Fe adatom on Pd(100)
functional: transition-state theory on PBEsol
remark: the same calculation in r2SCAN+rVV10 missed its lab check on barriers
rate per path of hopping in the easiest direction (25 °C): 2.3e-07 s⁻¹
rate per path of hopping in the easiest direction (100 °C): 0.0017 s⁻¹
rate per path of hopping in the easiest direction (250 °C): 44 s⁻¹
rate per path of hopping in the easiest direction (400 °C): 12000 s⁻¹